Computed values

crystal, space group, system, method, remark, result, expt.
B20 NiSi, P213, -, optPBE-vdW, -, computed band gap 0.0 eV, "NiSi (Pnma): band gap = 0 eV (metallic, no gap)"
LiNbO3-type O3SnZn, -, -, r2SCAN, -, CBM effective mass 0.22 mₑ, -
orthorhombic AuCaIr, No. 74, -, r2SCAN, -, average DOS within approximately ±0.4 eV of the Fermi level 0.619 states/eV per atom; Voigt–Reuss–Hill shear modulus 49.90 GPa; aggregate Young's modulus Y (VRH) 132.8 GPa; Poisson's ratio from the Hill-averaged bulk and shear moduli 0.331; v_L (polycrystal) 4.004 km/s; polycrystalline transverse sound velocity 2.012 km/s, -
rhombohedral N3Na(10-10) surface, -, slab thickness = 7.4 Å, HSE12s, -, computed band gap 2.4 eV, -
triclinic As2Co2CuO8, No. 2, "germanium atom occupying an arsenic lattice site, 1 of 8 replaced", HSE06, -, computed energy separation between the highest filled and lowest empty states 1.105 eV; total spin magnetic moment of the cell 29 μB; largest atomic spin magnetic moment 3.081 μB, -
orthorhombic I4Li2Mg, No. 65, "bromine atom occupying an iodine lattice site (5-fold site), 1 of 16 replaced", LDA, -, computed largest energy gap near the Fermi level 3.393 eV; computed energy separation between the highest filled and lowest empty states 3.393 eV, -
PtSe6Ta2, -, "molybdenum atom occupying a tantalum lattice site in a sheet, 1 of 6 replaced", r²SCAN+SOC, doubtful: it includes the strain energy of another functional's geometry, substitution energy E_sub 1.5 eV, -
rhombohedral Br6KNaPb2, No. 146, "neutral bromine antisite on the lead site (site 2 of 2), 30-atom cell, chemical potentials of the pure elements", r2SCAN, -, defect formation energy 4.1 eV, -